triclinic NbHg3Mg8Te12 [P1, triclinic] | r2SCAN+rVV10 | maximum on-site magnetic moment: 1.82 μ_B | net magnetization: 0.00 T | lowest energy among non-FM spin configurations, referenced to FM: -2 meV per magnetic atom